Computed values

According to r2SCAN+rVV10, Cu single atom + V_Se(top) + V_Se(bottom), nearest pair, in free-standing 1T-HfSe2 monolayer (at the saddle point for penetration through the sheet) (remark: the spin state depends on the k-mesh) has an atomic moment of copper by Hirshfeld analysis of 0.01 μ_B and a N↑ − N↓ of 1 μ_B. At the r2SCAN+rVV10 level, a lone Cu atom on free-standing graphene with a divacancy edge-decorated by one H per rim atom (4 rim atoms) (at the saddle point for penetration through the sheet) (remark: the spin state depends on the k-mesh) shows an atomic moment of copper by Hirshfeld analysis of 0.07 μ_B and a N↑ − N↓ of 0.02 μ_B. According to r2SCAN+rVV10, one Cu atom on free-standing pristine monolayer 1H-MoS2, at 4% biaxial tension (where it lands) (remark: the spin state depends on the k-mesh) has an atomic moment of copper by Hirshfeld analysis of 0.01 μ_B and a N↑ − N↓ of 1 μ_B. At the r2SCAN+rVV10 level, lone copper adatom on suspended monolayer 1H-MoSe2 with a molybdenum monovacancy (where the atom settles on the sheet) (remark: the spin state depends on the k-mesh) shows an atomic moment of copper by Hirshfeld analysis of 0.34 μ_B and a N↑ − N↓ of 3 μ_B.